First-principles data

When Au on the Hf site in monoclinic HfO2 (charge -2, spin 1/2, about C1 symmetry, nucleus: Hf with 7 O at 2.05 to 2.29 Å, 3.04 Å from the atom with the most spin) is calculated with DD-PBE0 on HSE06 geometries (remark: hardly checked against measurements for such a metal; the isotropic part lacks core polarization), the isotropic ¹⁷⁷Hf hyperfine coupling a is -5.20 MHz and the axial ¹⁷⁷Hf hyperfine coupling b (A∥ = a + 2b) is -0.24 MHz.